Calculated properties

A Pb atom occupying a Ga lattice site in LiPdGa2 (space group Fm-3m) (1 out of 16) was studied in AM05, where its density of states within about 0.4 eV of the Fermi energy equals 0.273 states/eV per atom.

Within BLYP, neutral Se on the Te site in a sheet of ordered In0.5Ga0.5Se0.5Te0.5 (periodic cell with 36 atoms) (remark: doubtful) is found to have a conduction band minimum below the vacuum level of 4.21 eV.

The (001) facet of delta′-Ti2N (slab thickness = 6.6 Å) was studied in PBE, where its vacuum work function equals 3.51 eV.

The (11-20) surface of CsSbF6 (space group R-3) (8.2 Å film) was studied in PBE, where its average nearest-neighbor distance ⟨d_NN⟩ equals 2.069 Å, its distance between the top and bottom atomic planes of the slab equals 6.931 Å and its shortest nearest-neighbor distance equals 1.911 Å.

A neutral N vacancy in CuAu-ordered GaAlN2 (space group P-4m2) (32-atom cell) was studied in PBEsol, where its average nearest-neighbor outward relaxation at the defect site equals -0.044 Å and its largest atomic shift in the host crystal equals 0.101 Å.

Within PBE, Ga substituting for Ru in CaLa2RuO6 (space group R-3) (1 in 4) is found to have a net magnetic moment of the simulation cell (spin only) of 7.001 Bohr magnetons and a maximum local spin moment of 1.632 Bohr magnetons.

Within PBE, Ge4SSeTe2 (space group Pmm2) is found to have a mass density of 5.453 g/cm3, an average nearest-neighbor distance ⟨d_NN⟩ of 2.696 Å, an a-axis length of 4.027 Å, a length of lattice vector b of 5.853 Å, a unit-cell parameter c of 8.487 Å and a mean interatomic distance between germanium and its 6 nearest neighbouring atoms of 2.940 Å.

The (110) facet of LiPN2 (space group I-42d) (slab thickness = 6.4 Å) was studied in PBE+D3(BJ) (remark: doubtful: it includes the strain energy of another functional's geometry), where its surface energy γ equals 2.39 J/m2.

ordered SnPtS3.5Se0.5 (space group P3m1) was studied in HSE06@PBE, where its computed largest gap near E_F equals 1.043 eV and its computed gap between the highest occupied and lowest unoccupied levels equals 1.043 eV.

Within r²SCAN, an In atom occupying a Hg lattice site in SrHg (space group Pm-3m) (1 out of 16) is found to have a density of states within about 0.4 eV of the Fermi energy of 0.641 states/eV per atom.

An Y atom occupying a Sr lattice site in cubic SrF2 (1 out of 8) was studied in r²SCAN, where its a-axis length equals 5.787 Å, its average distance from the dopant site to its 8 nearest neighbors equals 2.305 Å and its volume change per atom equals -0.488 %.

ordered Ba0.5Sr0.5TiO3 (space group Amm2) was studied in PBE, where its average volume per atom equals 12.8 Å³ per atom.